formula, case, functional, remark, adsorption energy (negative if bound) [eV]
SiHCl3 on the clean bixbyite Y2O3(111) surface, "adsorbed without dissociation, 0.52/nm²", r2SCAN+rVV10, "not checked against measurements; at best metastable, as a reacted form is lower in r2SCAN+rVV10", -1.83
HF on beta-Si3N4 (0001) having 6.0 NH2/nm² plus 6.0 NH/nm², "adsorbed without dissociation, 0.67/nm²", RPBE-D3//r2SCAN+rVV10, not checked against measurements, -0.76